Simulation summary

formula, case, functional, remark, energy of mixing from MgFeClBr3 and MgFeClI3 as such sheets [meV/atom]
MgFeClI2Br, nanosheet, LAK, doubtful: it includes the strain energy of another functional's geometry, -7.653